{"formula": "InS", "case": "sheet, two layers, turned 180°, S over S", "xc": "PBEsol+D3(BJ)", "electron affinity χ [eV]": 4.65}